{"formula": "BaCaAg2Sn2", "sg": "Imm2, orthorhombic", "xc": "DFT-HSE06", "remark": "without LO-TO splitting", "highest zone-center phonon [cm-1]": 159}
{"formula": "LaLuCu2O2Se2", "sg": "P4mm, tetragonal", "xc": "DFT-PBEsol", "remark": "without LO-TO splitting", "highest zone-center phonon [cm-1]": 489}
{"formula": "GaAl2BN4", "sg": "P3m1, trigonal", "xc": "DFT-r2SCAN", "remark": "without LO-TO splitting", "highest zone-center phonon [cm-1]": 1113}
{"formula": "NbTa2Mo3", "sg": "Amm2, orthorhombic", "xc": "DFT-PBEsol", "remark": "without LO-TO splitting", "highest zone-center phonon [cm-1]": 249}
{"formula": "cubic CaSiO3 perovskite", "sg": "Pm-3m, cubic", "case": "+4.5% biaxial strain in the (110) plane", "xc": "r2SCAN+D3(BJ)", "remark": "without LO-TO splitting", "highest zone-center phonon [cm-1]": 718}
{"formula": "K2NiF4-type Ca2SiO4", "sg": "I4/mmm, tetragonal", "xc": "r2SCAN+D3(BJ)", "remark": "without LO-TO splitting", "highest zone-center phonon [cm-1]": 760}
{"formula": "Mg2Cd3S4Se", "sg": "Imm2, orthorhombic", "case": "+0.75% biaxial strain in the (001) plane", "xc": "DFT-r2SCAN", "remark": "without LO-TO splitting", "highest zone-center phonon [cm-1]": 366}
{"formula": "Ca2MgO3", "sg": "P-3m1, trigonal", "xc": "DFT-PBEsol", "remark": "without LO-TO splitting", "highest zone-center phonon [cm-1]": 555}
{"formula": "MnPt5", "sg": "Cmmm, orthorhombic", "case": "+2% biaxial strain in the (010) plane, other dimensions held", "xc": "DFT-r2SCAN", "remark": "without LO-TO splitting", "highest zone-center phonon [cm-1]": 198}
{"formula": "Ni2Cu2Al", "sg": "I4/mmm", "xc": "PET-OMat-S (machine-learned potential)", "remark": "without LO-TO splitting", "highest zone-center phonon [cm-1]": 327}
{"formula": "TaWV2S8", "sg": "Pmm2", "case": "+1.6% biaxial strain in the (010) plane", "xc": "r2SCAN+D3(BJ)", "remark": "without LO-TO splitting", "highest zone-center phonon [cm-1]": 410}
{"formula": "Ti5AlC2", "sg": "P-6m2, hexagonal", "xc": "DFT-PBEsol", "remark": "without LO-TO splitting", "highest zone-center phonon [cm-1]": 651}
{"formula": "SnGe5", "sg": "P3m1, trigonal", "case": "at 3 GPa", "xc": "SevenNet-l3i5 (machine-learned potential)", "remark": "without LO-TO splitting", "highest zone-center phonon [cm-1]": 248}
{"formula": "Sr2Sc2Si2O", "sg": "I4/mmm, tetragonal", "xc": "SevenNet-l3i5 (machine-learned potential)", "remark": "without LO-TO splitting", "highest zone-center phonon [cm-1]": 306}
{"formula": "SnSi2Ge3", "sg": "Cm, monoclinic", "case": "+2% biaxial strain in the (001) plane", "xc": "PET-OMAD-S (machine-learned potential)", "remark": "without LO-TO splitting", "highest zone-center phonon [cm-1]": 430}
{"formula": "LiAlTe2O8", "sg": "C2/m, monoclinic", "xc": "SevenNet-0+D3(BJ) (machine-learned potential)", "remark": "without LO-TO splitting", "highest zone-center phonon [cm-1]": 815}